Computed values

With HSE06, we obtain for VNa3F6 (#206) a formation enthalpy of -3.10 eV/atom.
Calculations on V2CrMnSi (R3m) with HSE06 yield a theoretical band gap of 0.00 eV.
Calculations on Rh4Sc2O9 (#165) with r2SCAN yield a bulk modulus B of 226 GPa.
With r2SCAN, we obtain for Sn2Cs6O7 (#14) an atomic volume of 25.8 Å³/atom.
Calculations on NbZn2LaN4 (#152) with r2SCAN yield a bulk modulus B of 140 GPa.
Calculations on GaBiTe (#166) with r2SCAN+rVV10 yield a G-modulus of 13 GPa and a Young modulus of 32 GPa.
Calculations on V6Zn4Ca5O24 (#98) (temperature: 300) with r2SCAN+U yield a r2SCAN+U Boltzmann-transport lattice thermal conductivity κl along the highest-κ direction at room temperature of 2.35 W/m·K, a κl,avg (300 K, isotopically pure, BTE, r²SCAN+U) of 2.21 W/m·K, a Γ_4ph/Γ_total of heat-carrying phonons at room temperature (r2SCAN+U, BTE) of 5.3 %, a Λ50 (r2SCAN+U phonon BTE, 300 K) of 30.7 nm, a r2SCAN+U phonon thermal conductivity in the a direction at room temperature from Boltzmann transport theory of 2.35 W/m·K and a b-axis lattice thermal conductivity κl at room temperature from Boltzmann transport theory at the r²SCAN+U level of 2.35 W/m·K.
With RPBE against the same structure relaxed again, we obtain for HfO2 (#60) (compare: structure) a relative energy ΔE_RPBE with respect to the trial's reported lower-energy structure of -1 meV atom⁻¹.
With r2SCAN, we obtain for a (100) slab of Hf4N5 (#87) a γ_surf of 1.70 J/m^2.
Calculations on PtAsSe (#198) with r2SCAN+rVV10 yield a bulk modulus B of 132 GPa.
Calculations on TiZrMg2K4Si4 (#111) with G₀W₀@r2SCAN yield an onset energy of fast electron-initiated impact ionization (G0W0) of 2.3 eV, an onset energy of fast impact ionization for holes (G0W0) of 1.8 eV, a G_0W_0 lifetime τe at E − E_CBM = 15 eV of 0.32 fs and a theoretical G0W0 band gap used for the impact ionization rates of 0.90 eV.
With r2SCAN, we obtain for MgZrSb (Pnma) a D_calc of 5.55 g/cc, a decomposition energy ΔEd (compound minus competing phases) of 246 meV atom⁻¹, a cohesion energy of 3.70 eV/atom and a DOS(EF) of 0.42 per eV per atom.
With r2SCAN, we obtain for W4Ti3Si4N13 (#164) a bulk modulus B of 121 GPa.
With PBEsol, harmonic, we obtain for Zn2YPr2Ca (#123) (element: Ca) a single-axis r.m.s. vibration amplitude of calcium at 298 K calculated with the PBEsol functional of 0.130 Å.
With HSE06, we obtain for BeBCN3 (P1) a theoretical band gap of 3.32 eV.
With r2SCAN, we obtain for Be4MoC3 (#194) a formation enthalpy of -0.26 eV/atom.